Computed values

CoNi4 (I4/m) was studied in r²SCAN, where its rigidity modulus equals 100 GPa, its Young's modulus equals 261 GPa, its Poisson's ratio ν equals 0.30, its D_calc equals 9.25 g/cc, its bulk modulus B equals 219 GPa and its universal elastic anisotropy index equals 1.4.
MgGa5Al (P4/mmm) was studied in r²SCAN, where its rigidity modulus equals 18.1 GPa, its Young's modulus equals 49.5 GPa, its Poisson's ratio ν equals 0.36, its D_calc equals 5.17 g/cc, its bulk modulus B equals 61.1 GPa and its universal elastic anisotropy index equals 1.3.
Within r2SCAN+rVV10, orthorhombic strontium magnesium arsenide (Sr2MgAs2) (Ibam) is found to have a rigidity modulus of 23.2 GPa, a Young's modulus of 59.6 GPa, a Poisson's ratio ν of 0.28, a D_calc of 4.12 g/cc, a bulk modulus B of 45.4 GPa and a universal elastic anisotropy index of 1.0.
Within r²SCAN, tetragonal ScTiCu intermetallic (P4/nmm) is found to have a rigidity modulus of 41.6 GPa, a Young's modulus of 109 GPa, a Poisson's ratio ν of 0.31, a D_calc of 4.99 g/cc, a bulk modulus B of 96.6 GPa and a universal elastic anisotropy index of 0.17.
Sc6O (Pnma) was studied in r²SCAN, where its rigidity modulus equals 38.0 GPa, its Young's modulus equals 96.9 GPa, its Poisson's ratio ν equals 0.27, its D_calc equals 3.24 g/cc, its bulk modulus B equals 71.4 GPa and its universal elastic anisotropy index equals 0.35.
monoclinic CH4Co2O7P2 (C2/c) was studied in r2SCAN+rVV10, where its rigidity modulus equals 33.2 GPa, its Young's modulus equals 87.7 GPa, its Poisson's ratio ν equals 0.32, its D_calc equals 3.14 g/cc, its bulk modulus B equals 81.2 GPa and its universal elastic anisotropy index equals 0.40.
trigonal Ag2GeTeO6 (P-31c) was studied in r²SCAN, where its rigidity modulus equals 16.0 GPa, its Young's modulus equals 46.0 GPa, its Poisson's ratio ν equals 0.44, its D_calc equals 6.63 g/cc, its bulk modulus B equals 114 GPa and its universal elastic anisotropy index equals 39.
Within r2SCAN+rVV10, rhombohedral Ca2PtAl intermetallic (R3m) is found to have a rigidity modulus of 7.6 GPa, a Young's modulus of 21.2 GPa, a Poisson's ratio ν of 0.39, a D_calc of 4.33 g/cc, a bulk modulus B of 25.4 GPa and a universal elastic anisotropy index of 3.2.
Within r²SCAN, monoclinic titanium tantalum carbide (Ti3Ta2C4) (C2/m) is found to have a rigidity modulus of 155 GPa, a Young's modulus of 381 GPa, a Poisson's ratio ν of 0.23, a D_calc of 8.84 g/cc, a bulk modulus B of 233 GPa and a universal elastic anisotropy index of 0.14.
orthorhombic hafnium zinc nitride (Hf3ZnN) (Cmcm) was studied in r²SCAN, where its rigidity modulus equals 104 GPa, its Young's modulus equals 256 GPa, its Poisson's ratio ν equals 0.24, its D_calc equals 12.5 g/cc, its bulk modulus B equals 162 GPa and its universal elastic anisotropy index equals 0.16.
Within r²SCAN, ZrRuRhIn (F-43m) is found to have a rigidity modulus of 95.0 GPa, a Young's modulus of 244 GPa, a Poisson's ratio ν of 0.29, a D_calc of 10.2 g/cc, a bulk modulus B of 191 GPa and a universal elastic anisotropy index of 0.02.
Within r²SCAN, orthorhombic silver selenide (AgSe2) (Pnnm) is found to have a rigidity modulus of 16.3 GPa, a Young's modulus of 44.5 GPa, a Poisson's ratio ν of 0.37, a D_calc of 6.26 g/cc, a bulk modulus B of 56.0 GPa and a universal elastic anisotropy index of 0.29.
TiMnCo2Ir2Ga2 (P-4m2) was studied in r²SCAN, where its rigidity modulus equals 87.4 GPa, its Young's modulus equals 230 GPa, its Poisson's ratio ν equals 0.31, its D_calc equals 11.7 g/cc, its bulk modulus B equals 206 GPa and its universal elastic anisotropy index equals 1.3.
Within r²SCAN, monoclinic rubidium tungsten oxide (Rb2W2O7) (P2_1/c) is found to have a rigidity modulus of 32.5 GPa, a Young's modulus of 81.6 GPa, a Poisson's ratio ν of 0.26, a D_calc of 6.34 g/cc, a bulk modulus B of 47.9 GPa and a universal elastic anisotropy index of 1.3.
Within r2SCAN+rVV10, hexagonal ordered RbHg0.5Cd0.5Sb (P-6m2) is found to have a rigidity modulus of 16.5 GPa, a Young's modulus of 40.6 GPa, a Poisson's ratio ν of 0.23, a D_calc of 5.56 g/cc, a bulk modulus B of 21.0 GPa and a universal elastic anisotropy index of 1.2.
tetragonal lanthanum zirconium arsenide (La4ZrAs5) (I4) was studied in r2SCAN+rVV10, where its rigidity modulus equals 47.7 GPa, its Young's modulus equals 119 GPa, its Poisson's ratio ν equals 0.24, its D_calc equals 6.24 g/cc, its bulk modulus B equals 77.1 GPa and its universal elastic anisotropy index equals 0.91.
Within r2SCAN+rVV10, SrSnTeSe (Pmm2) is found to have a rigidity modulus of 18.3 GPa, a Young's modulus of 46.8 GPa, a Poisson's ratio ν of 0.28, a D_calc of 5.19 g/cc, a bulk modulus B of 35.3 GPa and a universal elastic anisotropy index of 2.8.
Within r²SCAN, tetragonal Sr3Mg intermetallic (P4/mmm) is found to have a rigidity modulus of 8.8 GPa, a Young's modulus of 22.0 GPa, a Poisson's ratio ν of 0.25, a D_calc of 2.54 g/cc, a bulk modulus B of 14.8 GPa and a universal elastic anisotropy index of 0.92.
Within r2SCAN+rVV10, anti-K2NiF4-type K4OBr2 is found to have a rigidity modulus of 9.8 GPa, a Young's modulus of 25.3 GPa, a Poisson's ratio ν of 0.29, a D_calc of 2.60 g/cc, a bulk modulus B of 19.9 GPa and a universal elastic anisotropy index of 1.5.
hexagonal yttrium cobalt antimonide (Y6CoSb2) (P-62m) was studied in r2SCAN+rVV10, where its rigidity modulus equals 32.0 GPa, its Young's modulus equals 82.4 GPa, its Poisson's ratio ν equals 0.29, its D_calc equals 5.75 g/cc, its bulk modulus B equals 64.2 GPa and its universal elastic anisotropy index equals 0.75.
Within r2SCAN+rVV10, C12H12FNO3 (P-1) is found to have a rigidity modulus of 5.4 GPa, a Young's modulus of 14.3 GPa, a Poisson's ratio ν of 0.31, a D_calc of 1.51 g/cc, a bulk modulus B of 11.5 GPa and a universal elastic anisotropy index of 15.
cubic Mn4Zn9 intermetallic (I-43m) was studied in r²SCAN, where its rigidity modulus equals 43.7 GPa, its Young's modulus equals 112 GPa, its Poisson's ratio ν equals 0.28, its D_calc equals 7.21 g/cc, its bulk modulus B equals 86.5 GPa and its universal elastic anisotropy index equals 0.02.
Within r²SCAN, hexagonal CaMgAu intermetallic (P-62m) is found to have a rigidity modulus of 22.4 GPa, a Young's modulus of 59.1 GPa, a Poisson's ratio ν of 0.32, a D_calc of 6.15 g/cc, a bulk modulus B of 54.0 GPa and a universal elastic anisotropy index of 0.29.
Within r²SCAN, HfPtIn (P-62m) is found to have a rigidity modulus of 69.6 GPa, a Young's modulus of 183 GPa, a Poisson's ratio ν of 0.31, a D_calc of 14.1 g/cc, a bulk modulus B of 159 GPa and a universal elastic anisotropy index of 0.31.
Within r²SCAN, monoclinic Y2IrGa intermetallic (P2_1/m) is found to have a rigidity modulus of 21.4 GPa, a Young's modulus of 59.3 GPa, a Poisson's ratio ν of 0.39, a D_calc of 8.10 g/cc, a bulk modulus B of 83.9 GPa and a universal elastic anisotropy index of 1.4.
rhombohedral Ta3Mo5 intermetallic (R-3m) was studied in r²SCAN, where its rigidity modulus equals 100 GPa, its Young's modulus equals 265 GPa, its Poisson's ratio ν equals 0.32, its D_calc equals 13 g/cc, its bulk modulus B equals 250 GPa and its universal elastic anisotropy index equals 0.36.
Within r²SCAN, Sr3V2O8 (R-3m) is found to have a rigidity modulus of 38.8 GPa, a Young's modulus of 102 GPa, a Poisson's ratio ν of 0.31, a D_calc of 4.48 g/cc, a bulk modulus B of 87.7 GPa and a universal elastic anisotropy index of 0.34.
Within r2SCAN+rVV10, orthorhombic sodium lithium telluride (NaLiTe) (Pnma) is found to have a rigidity modulus of 17.4 GPa, a Young's modulus of 43.0 GPa, a Poisson's ratio ν of 0.23, a D_calc of 3.62 g/cc, a bulk modulus B of 26.6 GPa and a universal elastic anisotropy index of 0.16.
Within r²SCAN, orthorhombic Mg5AuGa2 intermetallic (Pbam) is found to have a rigidity modulus of 23.2 GPa, a Young's modulus of 61.0 GPa, a Poisson's ratio ν of 0.31, a D_calc of 4.94 g/cc, a bulk modulus B of 54.1 GPa and a universal elastic anisotropy index of 0.60.
Within r²SCAN, B2 LaCd is found to have a rigidity modulus of 18.4 GPa, a Young's modulus of 48.7 GPa, a Poisson's ratio ν of 0.33, a D_calc of 6.88 g/cc, a bulk modulus B of 46.8 GPa and a universal elastic anisotropy index of 2.0.
Within r2SCAN+rVV10, orthorhombic sodium barium strontium antimonide (Na3BaSr2Sb3) (Amm2) is found to have a rigidity modulus of 23.2 GPa, a Young's modulus of 55.9 GPa, a Poisson's ratio ν of 0.20, a D_calc of 4.23 g/cc, a bulk modulus B of 31.3 GPa and a universal elastic anisotropy index of 0.10.
Within r²SCAN, tetragonal HfRh6Ga intermetallic (P4/mmm) is found to have a rigidity modulus of 98.1 GPa, a Young's modulus of 259 GPa, a Poisson's ratio ν of 0.32, a D_calc of 12.4 g/cc, a bulk modulus B of 239 GPa and a universal elastic anisotropy index of 1.2.